Simulation summary

At the HSE level, an O-on-P substitution complexed with an O-on-P substitution (O$_\text{P}$–O$_\text{P}$) in GaP (gallium phosphide) (remark: the host may rearrange around O_P–O_P(0)) shows a (0/2+) level relative to the valence band maximum of 0.62 eV, a (0/2+) level's depth below the conduction band minimum of 1.61 eV, a (2−/0) level relative to the valence band maximum of 2.11 eV and a (2−/0) level's depth below the conduction band minimum of 0.13 eV.

At the r2SCAN with HSE06 band edges level, an Al-on-Si substitution (Al$_\text{Si}$) in Cu$_{2}$ZnSiTeS$_{3}$ (Cm) shows a (−/0) level relative to the valence band maximum of 0.20 eV and a (−/0) level's depth below the conduction band minimum of 1.64 eV.

At the r2SCAN+rVV10 with HSE06 band edges level, interstitial H in InGaAlSb3 (Imm2) shows a (−/+) level relative to the valence band maximum of 0.41 eV and a (−/+) level's depth below the conduction band minimum of 0.53 eV.

At the DD-RSH-CAM level, a Mn-on-Mg substitution (Mn$_\text{Mg}$) in MgMoO$_{4}$·H$_{2}$O (P$\bar{1}$) shows a (+/2+) level relative to the valence band maximum of 1.19 eV, a (+/2+) level's depth below the conduction band minimum of 6.91 eV, a (0/+) level relative to the valence band maximum of 3.25 eV, a (0/+) level's depth below the conduction band minimum of 4.85 eV, a (−/0) level relative to the valence band maximum of 7.35 eV and a (−/0) level's depth below the conduction band minimum of 0.76 eV.

At the HSE level, a C-on-Sb substitution (C$_\text{Sb}$) in Ca$_{3}$SbBO$_{3}$ (P6$_{3}$/mmc) shows a (+/2+) level relative to the valence band maximum of 0.09 eV, a (+/2+) level's depth below the conduction band minimum of 2.80 eV, a (0/+) level relative to the valence band maximum of 0.90 eV, a (0/+) level's depth below the conduction band minimum of 2.00 eV, a (−/0) level relative to the valence band maximum of 1.43 eV and a (−/0) level's depth below the conduction band minimum of 1.47 eV.

At the r2SCAN with HSE06 band edges level, a F-on-O substitution (F$_\text{O}$) in Ga$_{2}$Al$_{2}$As$_{2}$O$_{9}$ (Pbam) (on the 2c site with fractional coordinates (0, 0.5, 0)) shows a (−/+) level relative to the valence band maximum of 3.76 eV and a (−/+) level's depth below the conduction band minimum of 1.24 eV.

According to HSE, a Cl-on-O substitution (Cl$_\text{O}$) in CsSm(CO$_{3}$)$_{2}$ (C2/c) (at (0.09, 0.38, 0.1), Wyckoff 8f) (remark: 4f levels left out) has a (0/+) level relative to the valence band maximum of 3.53 eV, a (0/+) level's depth below the conduction band minimum of 2.51 eV, a (−/0) level relative to the valence band maximum of 3.71 eV and a (−/0) level's depth below the conduction band minimum of 2.33 eV.

According to DD-RSH-CAM, La vacancy in La2NBr2F (Ibam) has a (2+/3+) level relative to the valence band maximum of 1.70 eV, a (2+/3+) level's depth below the conduction band minimum of 2.86 eV, a (+/2+) level relative to the valence band maximum of 2.51 eV, a (+/2+) level's depth below the conduction band minimum of 2.04 eV, a (3−/+) level relative to the valence band maximum of 2.63 eV and a (3−/+) level's depth below the conduction band minimum of 1.93 eV.